HSE06 predicts that Cs5ReO6 (space group C2/m) (element: O) has a field gradient Vzz at O of 2.98 10²¹ V/m², an asymmetry η of the gradient at O of 0.08, a quadrupole coupling of ¹⁷O of 1.85 MHz and a frequency of ¹⁷O's highest NQR line of 0.55 MHz.